Simulation summary

1. TaRu2(101) [I41/amd], film thickness 7.6 Å: DFT-PBEsol theoretical band-gap energy 0.00 eV
2. Sc8SiAs3Te4 [R-3m], I at the Te position (ITe) (site 1 of 2), 1 in every 8 substituted: DFT-HSE06 D(E) averaged from about 0.4 eV below to about 0.4 eV above E_F 0.347 states/eV per atom
3. Y2CS [R-3m], N at the C position (NC), 1 in every 7 substituted: MS-PBEl (remark: doubtful: it includes the strain energy of another functional's geometry) substitution energy -2.39 eV
4. AgAlSe2 [P42/m]: HSEsol theoretical min. direct gap 3.623 eV; vs observed: AgAlSe2 (chalcopyrite, I-42d): band gap 2.55 eV
5. Zn6STe5 [Pm], Hg at the Zn position (HgZn) (site 5 of 6), 1 in every 12 substituted: mBJ theoretical largest energy gap near the Fermi level 1.742 eV, theoretical HOMO-LUMO energy gap ΔE_HL 1.742 eV
6. Ag2CrO2 [P-3m1], neutral antisite Ag on the Cr sublattice (AgCr), supercell of 35 atoms: HISS net spin magnetization integrated over the cell 14.88 μ_B, maximum spin magnetic moment on a single atom 2.505 μ_B
7. Hg2Zn3Te5 [R3m], (11-20) surface, 6.6 Å film: DFT-HSE06 average nearest-neighbor distance ⟨d_NN⟩ 2.653 Å, film thickness (nucleus to nucleus) 5.050 Å, closest atom–atom distance 2.599 Å
8. TiSiC2 [P-4m2]: MACE-MPA-0 (machine-learned potential) volume per atom 11.8 A^3/atom